hexagonal antiperovskite Ba3SbN, temperature: 300, doping: 20 / a constant relaxation time in r²SCAN with spin-orbit coupling / constant-relaxation-time thermoelectric power for 10²⁰ electrons/cm³ at 300 K: -109 μV/K / Seebeck coefficient at 300 K and a hole concentration of 10²⁰ cm⁻³ in the constant relaxation time approximation: 71 μV/K
HgNO2 (space group P21/c), temperature: 300, doping: 20 / a constant relaxation time in r²SCAN with spin-orbit coupling / constant-relaxation-time thermoelectric power for 10²⁰ electrons/cm³ at 300 K: -236 μV/K / Seebeck coefficient at 300 K and a hole concentration of 10²⁰ cm⁻³ in the constant relaxation time approximation: 179 μV/K
Ga2GeSe (space group I-42d), temperature: 300, doping: 20 / a constant relaxation time in r²SCAN with spin-orbit coupling / constant-relaxation-time thermoelectric power for 10²⁰ electrons/cm³ at 300 K: -76 μV/K / Seebeck coefficient at 300 K and a hole concentration of 10²⁰ cm⁻³ in the constant relaxation time approximation: 153 μV/K
KZnAs (space group P63/mmc), temperature: 300, doping: 20 / a constant relaxation time in r²SCAN with spin-orbit coupling / constant-relaxation-time thermoelectric power for 10²⁰ electrons/cm³ at 300 K: -28 μV/K / Seebeck coefficient at 300 K and a hole concentration of 10²⁰ cm⁻³ in the constant relaxation time approximation: 96 μV/K
wurtzite-derived Zn3WN4, temperature: 300, doping: 20 / a constant relaxation time in r²SCAN with spin-orbit coupling / constant-relaxation-time thermoelectric power for 10²⁰ electrons/cm³ at 300 K: -261 μV/K / Seebeck coefficient at 300 K and a hole concentration of 10²⁰ cm⁻³ in the constant relaxation time approximation: 167 μV/K
HfNiGe (space group Pnma), temperature: 300, doping: 20 / a constant relaxation time in r²SCAN with spin-orbit coupling / constant-relaxation-time thermoelectric power for 10²⁰ electrons/cm³ at 300 K: -49 μV/K / Seebeck coefficient at 300 K and a hole concentration of 10²⁰ cm⁻³ in the constant relaxation time approximation: -30 μV/K
Er3Cu3Sb4 (space group I-43d), temperature: 300, doping: 20 / a constant relaxation time in r²SCAN with spin-orbit coupling / constant-relaxation-time thermoelectric power for 10²⁰ electrons/cm³ at 300 K: -61 μV/K / Seebeck coefficient at 300 K and a hole concentration of 10²⁰ cm⁻³ in the constant relaxation time approximation: 170 μV/K